With PBEsol + Landauer transport, we obtain for copper at a Σ7 (321)[$\bar{1}$11] symmetrical tilt grain boundary in face-centered cubic iridium (substituting for Ir, 3.62 solute atoms per nm²) (remark: the same calculation in r2SCAN missed its lab check on pure metals' clean boundaries; may not be converged) a specific resistance added to the clean boundary's of 0.162 fΩ m², a specific resistance of 0.886 fΩ m², a mean electron reflection probability of 64.1 % and a Landauer conductance per area of 0.7238 ×10¹⁵ S/m².
With LAK + Landauer transport, we obtain for Ni occupying the Al sublattice at the Σ9 (221)[1$\bar{1}$0] symmetric tilt boundary of CsCl-structured RuAl (3.75 solute atoms per nm²) (remark: the same calculation in r2SCAN missed its lab check on pure metals' clean boundaries; may not be converged) a specific resistance added to the clean boundary's of 0.537 fΩ m², a specific resistance of 1.44 fΩ m², a mean electron reflection probability of 66.4 % and a Landauer conductance per area of 0.4621 ×10¹⁵ S/m².
With PBEsol + Landauer transport, we obtain for Ti at the Σ5 (310)[001] symmetric tilt boundary in body-centred cubic W (substituting for W, 6.3 solute atoms per nm²) (remark: the same calculation in r2SCAN missed its lab check on pure metals' clean boundaries; the solute hardly binds there; the solute's site lies off the boundary plane; may not be converged) a specific resistance added to the clean boundary's of 0.47 fΩ m², a specific resistance of 1.49 fΩ m², a mean electron reflection probability of 58.7 % and a Landauer conductance per area of 0.3930 ×10¹⁵ S/m².
Calculations on Ni at the Σ11 (332)[1-10] symmetric tilt grain boundary in bcc Mo (substituting for Mo, 1.07 solute atoms per nm²) with LAK + Landauer transport (remark: the same calculation in r2SCAN missed its lab check on pure metals' clean boundaries; may not be converged) yield a specific resistance added to the clean boundary's of -0.076 fΩ m², a specific resistance of 0.881 fΩ m², a mean electron reflection probability of 50.5 % and a Landauer conductance per area of 0.5732 ×10¹⁵ S/m².
Calculations on F at the symmetric (11$\bar{2}$4)[1$\bar{1}$00] tilt GB in Ru (hcp) (substituting for Ru, 3.1 solute atoms per nm²) with r2SCAN + Landauer transport (remark: this method missed its lab check on pure metals' clean boundaries; may not be converged) yield a specific resistance added to the clean boundary's of 0.12 fΩ m², a specific resistance of 0.863 fΩ m², a mean electron reflection probability of 60.3 % and a Landauer conductance per area of 0.6991 ×10¹⁵ S/m².
Calculations on Mn substituting for Al at the Σ5 (310)[001] symmetric tilt grain boundary in θ-CuAl2 (1.1 solute atoms per nm²) with r2SCAN + Landauer transport (remark: this method missed its lab check on pure metals' clean boundaries; may include another fault beside the boundary; what a magnetic solute adds depends strongly on the functional; may not be converged) yield a specific resistance added to the clean boundary's of 0.070 fΩ m², a specific resistance of 0.573 fΩ m², a mean electron reflection probability of 34.7 % and a Landauer conductance per area of 0.6052 ×10¹⁵ S/m².
With LAK + Landauer transport, we obtain for L1₂ Al$_{3}$Sc Σ3 (112)[1$\bar{1}$0] symmetric tilt grain boundary with Ti replacing Sc (0.61 solute atoms per nm²) (remark: the same calculation in r2SCAN missed its lab check on pure metals' clean boundaries; may not be converged) a specific resistance added to the clean boundary's of 0.020 fΩ m², a specific resistance of 1.80 fΩ m², a mean electron reflection probability of 50.2 % and a Landauer conductance per area of 0.2794 ×10¹⁵ S/m².
Calculations on Co in fcc Cu (at the Σ3 (112)[1$\bar{1}$0] STGB) (substituting for Cu, 3.19 solute atoms per nm²) with LDA + Landauer transport (remark: the same calculation in r2SCAN missed its lab check on pure metals' clean boundaries; the solute hardly binds there; the solute's site lies off the boundary plane; the functionals differ widely on the added resistance; what a magnetic solute adds depends strongly on the functional; may not be converged) yield a specific resistance added to the clean boundary's of 0.252 fΩ m², a specific resistance of 0.354 fΩ m², a mean electron reflection probability of 28.5 % and a Landauer conductance per area of 0.8069 ×10¹⁵ S/m².